{"compound": "brookite TiO2 with 6 Ti replaced by Sn in a cell of 8 formula units", "system": "disorder modeled by one quasirandom supercell at zero stress", "method": "GGA-PBEsol", "remark": "the same calculation in r2SCAN+rVV10 missed its lab check; these methods wrongly put other TiO2 phases below rutile; the brookite cell's phonons weren't tested", "energy relative to rutile [meV per formula unit]": 97.2}
{"compound": "baddeleyite-type TiO2 with 6 Zr for Ti in 8 formula units", "system": "disorder modeled by one quasirandom supercell at zero stress", "method": "HSE06 on r2SCAN+rVV10 geometries", "remark": "not checked against measurements; these methods wrongly put other TiO2 phases below rutile; the baddeleyite-type cell's phonons weren't tested", "energy relative to rutile [meV per formula unit]": -63.7}
{"compound": "anatase polymorph of TiO2 with 1 O-site vacancy and substitution of 2 Ti by B per 12 formula units", "system": "lowest-energy config. found, stress σ = 0", "method": "LDA", "remark": "the same calculation in r2SCAN+rVV10 missed its lab check; the rutile cell is partly reconstructed; the rutile cell can't hold a distortion that may lower it; these methods wrongly put other TiO2 phases below rutile", "energy relative to rutile [meV per formula unit]": 18.8}
{"compound": "anatase polymorph of TiO2 with 1 O-site vacancy and substitution of 2 Ti by Gd per 8 formula units", "system": "lowest-energy config. found, stress σ = 0", "method": "r2SCAN+rVV10", "remark": "this method missed its lab check; the anatase cell is probably only metastable; the anatase cell is partly reconstructed; these methods wrongly put other TiO2 phases below rutile", "energy relative to rutile [meV per formula unit]": -130.7}
{"compound": "α-PbO2-structured TiO2 with 1 S replacing O for every 8 formula units", "system": "cell relaxed at zero pressure", "method": "GGA-PBEsol", "remark": "the same calculation in r2SCAN+rVV10 missed its lab check; functionals give different forms of the α-PbO2-type cell; these methods wrongly put other TiO2 phases below rutile; the α-PbO2-type cell's phonons weren't tested", "energy relative to rutile [meV per formula unit]": -20.5}
{"compound": "anatase TiO2 co-doped with 2 Sc substituting for Ti and 2 interstitial Li per 8 formula units", "system": "lowest-energy config. found, stress σ = 0", "method": "GGA-PBEsol", "remark": "the same calculation in r2SCAN+rVV10 missed its lab check; these methods wrongly put other TiO2 phases below rutile", "energy relative to rutile [meV per formula unit]": -61.7}
{"compound": "anatase TiO2 co-doped with 2 Y substituting for Ti and 2 interstitial H per 8 formula units", "system": "lowest-energy config. found, stress σ = 0", "method": "HSE06 on r2SCAN+rVV10 geometries", "remark": "the same calculation in r2SCAN+rVV10 missed its lab check; the anatase cell is partly reconstructed; these methods wrongly put other TiO2 phases below rutile", "energy relative to rutile [meV per formula unit]": -79.8}
{"compound": "anatase polymorph of TiO2 with 1 O-site vacancy and substitution of 2 Ti by Lu per 8 formula units", "system": "lowest-energy config. found, stress σ = 0", "method": "GGA-PBEsol", "remark": "the same calculation in r2SCAN+rVV10 missed its lab check; the anatase cell is probably only metastable; the anatase cell is partly reconstructed; these methods wrongly put other TiO2 phases below rutile", "energy relative to rutile [meV per formula unit]": -64.4}
{"compound": "anatase TiO2 co-doped with 2 La substituting for Ti and 2 interstitial H per 8 formula units", "system": "lowest-energy config. found, stress σ = 0", "method": "LDA", "remark": "the same calculation in r2SCAN+rVV10 missed its lab check; the rutile cell is probably only metastable; the rutile cell is partly reconstructed; the anatase cell is partly reconstructed; these methods wrongly put other TiO2 phases below rutile", "energy relative to rutile [meV per formula unit]": -136.7}
{"compound": "α-PbO2-type GeO2", "system": "stress-free", "method": "GGA-PBEsol", "remark": "the same calculation in r2SCAN+rVV10 missed its lab check; the α-PbO2-type cell's phonons weren't tested", "energy relative to rutile [meV per formula unit]": 97.9}
{"compound": "brookite TiO2 with 1 Al for Ti and 1 F for O in 16 formula units", "system": "lowest arrangement found, stress-free", "method": "r2SCAN+rVV10", "remark": "this method missed its lab check; these methods wrongly put other TiO2 phases below rutile; the brookite cell's phonons weren't tested", "energy relative to rutile [meV per formula unit]": -10.4}
{"compound": "brookite TiO2 with 2 Sn for Ti in 8 formula units", "system": "one quasi-random cell, stress-free", "method": "r2SCAN+rVV10", "remark": "this method missed its lab check; these methods wrongly put other TiO2 phases below rutile; the brookite cell's phonons weren't tested", "energy relative to rutile [meV per formula unit]": 26.4}
{"compound": "anatase TiO2 with 3 Ti replaced by Ga plus 1 Ga interstitial per 16 f.u.", "system": "lowest-energy config. found, stress σ = 0", "method": "GGA-PBEsol", "remark": "the same calculation in r2SCAN+rVV10 missed its lab check; the rutile cell can't hold a distortion that may lower it; these methods wrongly put other TiO2 phases below rutile", "energy relative to rutile [meV per formula unit]": -2.6}
{"compound": "α-PbO2-type TiO2 with 4 Al for Ti and 2 O vacancies in 12 formula units", "system": "lowest-energy config. found, stress σ = 0", "method": "r2SCAN+rVV10", "remark": "this method missed its lab check; the α-PbO2-type cell is probably only metastable; these methods wrongly put other TiO2 phases below rutile; the α-PbO2-type cell's phonons weren't tested", "energy relative to rutile [meV per formula unit]": -18.1}
{"compound": "8-formula-unit anatase TiO2 cell containing 2 Sr_Ti and 2 oxygen vacancies (V_O)", "system": "lowest-energy config. found, stress σ = 0", "method": "r2SCAN+rVV10", "remark": "this method missed its lab check; the rutile cell is probably only metastable; the rutile cell is partly reconstructed; functionals give different forms of the rutile cell; the anatase cell is probably only metastable; the anatase cell is partly reconstructed; these methods wrongly put other TiO2 phases below rutile", "energy relative to rutile [meV per formula unit]": -66.5}
{"compound": "TiO2 (anatase, 8 f.u.) with Ti partially replaced by 1 La and 1 Ta", "system": "lowest-energy config. found, stress σ = 0", "method": "LDA", "remark": "the same calculation in r2SCAN+rVV10 missed its lab check; the rutile cell is partly reconstructed; these methods wrongly put other TiO2 phases below rutile", "energy relative to rutile [meV per formula unit]": -97.3}
{"compound": "alpha-PbO2-type polymorph of TiO2 with 1 aluminum and 1 vanadium co-substituted for titanium in every 16 formula units", "system": "lowest-energy config. found, stress σ = 0", "method": "LDA", "remark": "the same calculation in r2SCAN+rVV10 missed its lab check; these methods wrongly put other TiO2 phases below rutile; the α-PbO2-type cell's phonons weren't tested", "energy relative to rutile [meV per formula unit]": -30.2}
{"compound": "α-PbO2-type TiO2 supercell (16 formula units) containing 2 Y on the Ti sublattice and 1 oxygen vacancy", "system": "lowest-energy config. found, stress σ = 0", "method": "GGA-PBEsol", "remark": "the same calculation in r2SCAN+rVV10 missed its lab check; the rutile cell is partly reconstructed; the rutile cell can't hold a distortion that may lower it; the α-PbO2-type cell is partly reconstructed; these methods wrongly put other TiO2 phases below rutile; the α-PbO2-type cell's phonons weren't tested", "energy relative to rutile [meV per formula unit]": -41.0}
{"compound": "8-formula-unit cell of α-PbO2-phase TiO2 containing 1 Y and 1 P in place of Ti atoms", "system": "lowest-energy config. found, stress σ = 0", "method": "LDA", "remark": "the same calculation in r2SCAN+rVV10 missed its lab check; the α-PbO2-type cell is partly reconstructed; these methods wrongly put other TiO2 phases below rutile; the α-PbO2-type cell's phonons weren't tested", "energy relative to rutile [meV per formula unit]": -64.6}
{"compound": "brookite TiO2 with 1 Ti replaced by Ge in a cell of 8 formula units", "system": "cell relaxed at zero pressure", "method": "GGA-PBEsol", "remark": "the same calculation in r2SCAN+rVV10 missed its lab check; these methods wrongly put other TiO2 phases below rutile; the brookite cell's phonons weren't tested", "energy relative to rutile [meV per formula unit]": -27.9}
{"compound": "anatase TiO2 with 1 Al for Ti and 1 interstitial Li in 16 formula units", "system": "lowest arrangement found, stress-free", "method": "HSE06 on r2SCAN+rVV10 geometries", "remark": "the same calculation in r2SCAN+rVV10 missed its lab check; the rutile cell can't hold a distortion that may lower it; these methods wrongly put other TiO2 phases below rutile", "energy relative to rutile [meV per formula unit]": -98.4}
{"compound": "8-formula-unit anatase TiO2 cell containing 2 Ca_Ti and 2 oxygen vacancies (V_O)", "system": "lowest-energy config. found, stress σ = 0", "method": "LDA", "remark": "the same calculation in r2SCAN+rVV10 missed its lab check; the rutile cell is probably only metastable; the rutile cell is partly reconstructed; the anatase cell is probably only metastable; the anatase cell is partly reconstructed; these methods wrongly put other TiO2 phases below rutile", "energy relative to rutile [meV per formula unit]": -139.2}
{"compound": "α-PbO2-type TiO2 with 2 La for Ti and 1 O vacancy in 12 formula units", "system": "lowest arrangement found, stress-free", "method": "GGA-PBEsol", "remark": "the same calculation in r2SCAN+rVV10 missed its lab check; the rutile cell is probably only metastable; the rutile cell is partly reconstructed; the rutile cell can't hold a distortion that may lower it; the α-PbO2-type cell is probably only metastable; the α-PbO2-type cell is partly reconstructed; these methods wrongly put other TiO2 phases below rutile; the α-PbO2-type cell's phonons weren't tested", "energy relative to rutile [meV per formula unit]": -69.6}
{"compound": "8-formula-unit cell of α-PbO2-phase TiO2 containing 1 In and 1 P in place of Ti atoms", "system": "lowest-energy config. found, stress σ = 0", "method": "GGA-PBEsol", "remark": "the same calculation in r2SCAN+rVV10 missed its lab check; these methods wrongly put other TiO2 phases below rutile; the α-PbO2-type cell's phonons weren't tested", "energy relative to rutile [meV per formula unit]": -48.1}
{"compound": "α-PbO2-type TiO2 co-doped with 2 Y on Ti sites and 2 F on O sites in 8 formula units", "system": "lowest-energy config. found, stress σ = 0", "method": "r2SCAN+rVV10", "remark": "this method missed its lab check; the rutile cell is partly reconstructed; the α-PbO2-type cell is partly reconstructed; these methods wrongly put other TiO2 phases below rutile; the α-PbO2-type cell's phonons weren't tested", "energy relative to rutile [meV per formula unit]": -219.4}
{"compound": "oxygen-deficient brookite TiO2 with 1 O vacancy and 2 Ti-site Al per 16 f.u.", "system": "disorder modeled by one quasirandom supercell at zero stress", "method": "HSE06 on r2SCAN+rVV10 geometries", "remark": "the same calculation in r2SCAN+rVV10 missed its lab check; these methods wrongly put other TiO2 phases below rutile; the brookite cell's phonons weren't tested", "energy relative to rutile [meV per formula unit]": -35.9}
{"compound": "anatase TiO2 co-doped with 1 In substituting for Ti and 1 interstitial Li per 8 formula units", "system": "lowest-energy config. found, stress σ = 0", "method": "LDA", "remark": "the same calculation in r2SCAN+rVV10 missed its lab check; these methods wrongly put other TiO2 phases below rutile", "energy relative to rutile [meV per formula unit]": -15.7}
{"compound": "anatase TiO2:Si (1 Si_Ti per 8 f.u.)", "system": "cell relaxed at zero pressure", "method": "r2SCAN+rVV10", "remark": "this method missed its lab check; these methods wrongly put other TiO2 phases below rutile", "energy relative to rutile [meV per formula unit]": 5.3}
{"compound": "α-PbO2-type TiO2 co-doped with 1 Bi on Ti sites and 1 F on O sites in 8 formula units", "system": "lowest-energy config. found, stress σ = 0", "method": "GGA-PBEsol", "remark": "the same calculation in r2SCAN+rVV10 missed its lab check; the α-PbO2-type cell is partly reconstructed; these methods wrongly put other TiO2 phases below rutile; the α-PbO2-type cell's phonons weren't tested", "energy relative to rutile [meV per formula unit]": -10.8}
{"compound": "anatase TiO2 co-doped with 1 Y substituting for Ti and 1 interstitial H per 8 formula units", "system": "lowest-energy config. found, stress σ = 0", "method": "LDA", "remark": "the same calculation in r2SCAN+rVV10 missed its lab check; these methods wrongly put other TiO2 phases below rutile", "energy relative to rutile [meV per formula unit]": -23.9}
{"compound": "α-PbO2-type TiO2 supercell (16 formula units) containing 1 Mg on the Ti sublattice and 1 oxygen vacancy", "system": "lowest-energy config. found, stress σ = 0", "method": "r2SCAN+rVV10", "remark": "this method missed its lab check; these methods wrongly put other TiO2 phases below rutile; the α-PbO2-type cell's phonons weren't tested", "energy relative to rutile [meV per formula unit]": 3.0}
{"compound": "anatase polymorph of TiO2 with 1 O-site vacancy and substitution of 1 Ti by Be per 12 formula units", "system": "lowest-energy config. found, stress σ = 0", "method": "GGA-PBEsol", "remark": "the same calculation in r2SCAN+rVV10 missed its lab check; these methods wrongly put other TiO2 phases below rutile", "energy relative to rutile [meV per formula unit]": -61.2}